Formula & System & Method & Remark & Internuclear distance r between the attacked silicon and the sulfur of the attacking molecule [Å] \\
\hline
amorphous organosilicate dielectric (SiCOH) containing one -CH3 group per silicon atom (simulated as Si$_{22}$C$_{22}$O$_{33}$H$_{66}$) & reaction Si-CH3 + H2S → Si-SH + CH4 of one molecule with one Si-CH3 bond, once the molecule has reacted with one 1.85 Å bond taken as typical, where the attacked silicon was bonded to 3 O and 1 C and the departing carbon to 3 H and 1 Si, making angles of 110°, 111° and 112° with the bond & r2SCAN+rVV10 & the glass is a bond-switching model & 2.13 \\